| formula | system | functional | remark | d_min(N-Ta) at the N solute [angstrom] | q_Bader of the N solute [e] | Voronoi polyhedral volume of the N solute atom [Å3] |
|---|---|---|---|---|---|---|
| interstitial N at the coincidence interface of Si-terminated CoSi2(111) with bcc Ta(110) | lowest-energy site, 1 solute per 1.22 nm², 5:8 coincidence of surface cells, 24.7° rotation, Ta strained 0.5% and -1.5% | DFT-r2SCAN | an idealized interface, with no sites tried inside the Ta | 1.99 | -1.72 | 10.9 |